elementary step CH<sub>3</sub>C(CH<sub>2</sub>)CH<sub>3</sub>* → CH<sub>3</sub>C(CH)CH<sub>3</sub>* + H* on Si-terminated MoSi<sub>2</sub>(10-11) (hexagonal phase) by harmonic transition-state theory on RPBE//rev-vdW-DF2 => log10 of the forward rate constant in s⁻¹ at 200 °C 3.7, log10 of the forward rate constant in s⁻¹ at 300 °C 5.3, log10 of the forward rate constant in s⁻¹ at 400 °C 6.4, log10(k<sub>rev</sub>/s⁻¹) at 300 °C, per site at unit coverages 7.6, log10 of the reactive uptake coefficient per gas-surface collision at T = 300 °C -9.7
AlF<sub>2</sub>* → AlF* + F* on Al/Ni-terminated NiAl(110) by harmonic transition-state theory on rev-vdW-DF2 (remark: this method missed its lab check on barriers) => log10 of the forward rate constant in s⁻¹ at 200 °C 4.5, log10 of the forward rate constant in s⁻¹ at 300 °C 6.0, log10 of the forward rate constant in s⁻¹ at 400 °C 7.1, log10(k<sub>rev</sub>/s⁻¹) at 300 °C, per site at unit coverages 12.4
carbon-depositing step COH* → OH* + C* on silicon-terminated NbSi<sub>2</sub>(10-12) by harmonic transition-state theory on r2SCAN+rVV10//rev-vdW-DF2 (remark: the same calculation in rev-vdW-DF2 missed its lab check on barriers) => log10 of the forward rate constant in s⁻¹ at 200 °C 5.4, log10 of the forward rate constant in s⁻¹ at 300 °C 6.7, log10 of the forward rate constant in s⁻¹ at 400 °C 7.6, log10(k<sub>rev</sub>/s⁻¹) at 300 °C, per site at unit coverages -5.4
SiH<sub>4</sub> + F → SiH<sub>3</sub> + HF reaction with all species adsorbed on Mo(111) by harmonic transition-state theory on r2SCAN+rVV10//rev-vdW-DF2 (remark: the same calculation in rev-vdW-DF2 missed its lab check on barriers; the barrier may be far too high, as the path may not begin at the reactant's lowest pose; probably too high; only an estimate, as no saddle converged) => log10 of the forward rate constant in site⁻¹ s⁻¹ at 200 °C and unit coverages 8.3, log10 of the forward rate constant in site⁻¹ s⁻¹ at 300 °C and unit coverages 9.1, log10 of the forward rate constant in site⁻¹ s⁻¹ at 400 °C and unit coverages 9.6, log10(k<sub>rev</sub>/s⁻¹) at 300 °C, per site at unit coverages 6.0
the reaction CH3CH2CH* → CH3CH2C* + H* on Al-terminated γ-TiAl(110) by harmonic transition-state theory on rev-vdW-DF2 (remark: this method missed its lab check on barriers) => log10 of the forward rate constant in s⁻¹ at 200 °C 9.9, log10 of the forward rate constant in s⁻¹ at 300 °C 10.5, log10 of the forward rate constant in s⁻¹ at 400 °C 11.0, log10(k<sub>rev</sub>/s⁻¹) at 300 °C, per site at unit coverages 6.0
HCN* → CH* + N* on Al/Co-terminated CoAl(110) by harmonic transition-state theory on rev-vdW-DF2 (remark: this method missed its lab check on barriers) => log10 of the forward rate constant in s⁻¹ at 200 °C -3.5, log10 of the forward rate constant in s⁻¹ at 300 °C -0.6, log10 of the forward rate constant in s⁻¹ at 400 °C 1.4, log10(k<sub>rev</sub>/s⁻¹) at 300 °C, per site at unit coverages -1.0, log10 of the reactive uptake coefficient per gas-surface collision at T = 300 °C 0.0
formation of CH<sub>3</sub>CH(CH<sub>3</sub>)CH<sub>3</sub>* and Rh(CO)<sub>2</sub>* from Rh(CH<sub>3</sub>CH(CH<sub>2</sub>)CH<sub>3</sub>)(CO)<sub>2</sub>* and H* on the Al/Rh-terminated (110) facet of RhAl by harmonic transition-state theory on rev-vdW-DF2 (remark: this method missed its lab check on barriers) => log10 of the forward rate constant in site⁻¹ s⁻¹ at 200 °C and unit coverages 5.6, log10 of the forward rate constant in site⁻¹ s⁻¹ at 300 °C and unit coverages 6.9, log10 of the forward rate constant in site⁻¹ s⁻¹ at 400 °C and unit coverages 7.9, log10(k<sub>rev</sub>/s⁻¹) at 300 °C, per site at unit coverages 0.8
reaction Sc(acac)2* → Sc(acac)* + acac* on Al/Sc-terminated Al3Sc(111), acac: acetylacetonate by harmonic transition-state theory on RPBE//rev-vdW-DF2 (remark: an earlier saddle may be higher) => log10 of the forward rate constant in s⁻¹ at 200 °C 13.0, log10 of the forward rate constant in s⁻¹ at 300 °C 13.1, log10 of the forward rate constant in s⁻¹ at 400 °C 13.1, log10(k<sub>rev</sub>/s⁻¹) at 300 °C, per site at unit coverages 9.1
CCHCHCHC* → CHCHCHC* + C* on O-precovered Ru(0001) (9.8 O/nm²), cell cross-section 1.02 nm^2 by harmonic transition-state theory on r2SCAN+rVV10//rev-vdW-DF2 (remark: the same calculation in rev-vdW-DF2 missed its lab check on clean surfaces' barriers; the barrier may be too low, as DFT didn't follow the whole path) => log10 of the forward rate constant in s⁻¹ at 200 °C -14.5, log10 of the forward rate constant in s⁻¹ at 300 °C -9.8, log10 of the forward rate constant in s⁻¹ at 400 °C -6.5, log10(k<sub>rev</sub>/s⁻¹) at 300 °C, per site at unit coverages 2.8
CH<sub>3</sub>NCH<sub>2</sub>* → CH<sub>3</sub>NCH* + H* on Si/Ti-terminated Ti<sub>5</sub>Si<sub>3</sub>(0001) by harmonic transition-state theory on rev-vdW-DF2 (remark: this method missed its lab check on barriers; the program warned about an electronic state) => log10 of the forward rate constant in s⁻¹ at 200 °C 9.9, log10 of the forward rate constant in s⁻¹ at 300 °C 10.5, log10 of the forward rate constant in s⁻¹ at 400 °C 10.9, log10(k<sub>rev</sub>/s⁻¹) at 300 °C, per site at unit coverages -3.8, log10 of the reactive uptake coefficient per gas-surface collision at T = 300 °C 0.0
Hf(NH<sub>2</sub>)I<sub>2</sub>* → Hf(NH<sub>2</sub>)I* + I* on Hf/N-terminated HfN(100) by harmonic transition-state theory on RPBE//rev-vdW-DF2 => log10 of the forward rate constant in s⁻¹ at 200 °C 11.4, log10 of the forward rate constant in s⁻¹ at 300 °C 11.5, log10 of the forward rate constant in s⁻¹ at 400 °C 11.6
decomposition of TiCl<sub>2</sub>* into TiCl* and Cl* over Si/Ti-terminated TiSi<sub>2</sub>(131) in the C54 phase (lattice constants ordered a < b < c) by harmonic transition-state theory on r2SCAN+rVV10//rev-vdW-DF2 (remark: the same calculation in rev-vdW-DF2 missed its lab check on barriers; the saddle has no imaginary mode on a rigid slab) => log10 of the forward rate constant in s⁻¹ at 200 °C -0.7, log10 of the forward rate constant in s⁻¹ at 300 °C 1.6, log10 of the forward rate constant in s⁻¹ at 400 °C 3.3, log10(k<sub>rev</sub>/s⁻¹) at 300 °C, per site at unit coverages 9.2